Computed values

When Zn incorporated on the Si sublattice in cobalt disilicide in Fm-3m is calculated with DFT (PBEsol) (remark: not checked against measurements), the ΔE_f relative to the most stable Zn site (Co-rich limit set by E_f = 0 for a native defect) is 0.00 eV, the ΔE_f relative to the most stable Zn site (Si-rich limit set by E_f = 0 for a native defect) is 1.02 eV and the formation energy relative to the most stable Zn site, at the midpoint of the chemical potential range is 0.38 eV.